DFT results

Calculations on Rb2LuGaBr5Cl [P1, no. 1] with r²SCAN (remark: doubtful) yield an electron effective mass of 0.58 m₀.